- FeSi-type RuSi (P213): r2SCAN meta-GGA magnetic moment 0.0 μB per atom
- Sc<sub>2</sub>NiAl<sub>8</sub> (P4/mmm, tetragonal): r2SCAN meta-GGA magnetic moment 0.0 μB per atom
- Y<sub>3</sub>InN (Pm-3m, cubic): r2SCAN meta-GGA magnetic moment 0.0 μB per atom
- La<sub>2</sub>ZrO<sub>5</sub> (Pnma, orthorhombic): DFT (PBEsol) magnetic moment 0.0 μB per atom
- Zr<sub>3</sub>TiN (P2<sub>1</sub>/m, monoclinic): r2SCAN meta-GGA magnetic moment 0.0 μB per atom